r2SCAN+rVV10 predicts that the reaction O-H* + Ru(PhEt)(Et-chd) → O-Ru(PhEt)(Et-chd·H)* (Ru(PhEt)(Et-chd) = (1-ethyl-1,4-cyclohexadiene)(ethylbenzene)ruthenium) on SiOCH model surface of methylated a-SiO2 (2.8 Si-CH3/nm², 1.4 OH/nm²) (lateral cell area: 1.45 nm²) (remark: one patch of a glass that a learned potential made; the slab may have a lower form) has a d(H–C) of the new bond in the product of 1.09 angstrom and a d(Ru–O) of the new bond in the product of 2.07 angstrom.